Calculated properties

formula; space group; case; method; remark; result
orthorhombic Zn₃Pd₄Ca₂; Cmce; hydrogen in an interstitial position; r2SCAN; -; "binding energy of a single interstitial H atom -0.07 eV; relaxation volume of one H interstitial 5.4 Å³; change in total magnetic moment of the cell on adding one H atom 0.00 Bohr magnetons"
tetragonal Hf₃Sc₂N₅; I4/mmm; -; r2SCAN; -; "crystal density 10.06 g/cm3; energy above the convex hull of competing phases 22 meV per atom; atomisation energy per atom 7.16 eV per atom; density of states at the Fermi level 0.23 per eV per atom"
CuZnRhO3; R3m; -; HSE06; -; "theoretical direct band gap 3.33 eV; theoretical energy gap including spin-orbit interaction 2.72 eV; crystal density 6.57 g/cm3; energy above the convex hull of competing phases 14 meV per atom"
triclinic TcAl₆InAg₈F₃₂; P1̄; -; r2SCAN; -; bulk elastic modulus 57 GPa
orthorhombic SrIn₂S₄ (strontium indium sulfide); Fddd; -; r2SCAN+rVV10; -; bulk elastic modulus 41 GPa
TaCr2; P63/mmc; -; r2SCAN; -; bulk elastic modulus 260 GPa
monoclinic Al₂AgNaO₄; Pc; -; r2SCAN+rVV10; -; ΔHf -2.48 eV per atom
AuBe5-type Ni₅Hf; -; (2 1 1) facet; r2SCAN; -; E_surf 2.48 J/m²
La2GaN2; P21/m; -; r2SCAN; -; "energy above the convex hull of competing phases 49 meV per atom; density of states at the Fermi level 0.14 per eV per atom"
MgSnSb2; I-42d; (211) surface; r2SCAN+rVV10; -; E_surf 0.64 J/m²
trigonal MnCa₂O₃; P3̄m1; -; r2SCAN; -; net magnetization 0.00 Bohr magnetons per atom
Gd2Mn2O7; Fd-3m; (110) surface; r2SCAN; may be polar; E_surf 1.43 J/m²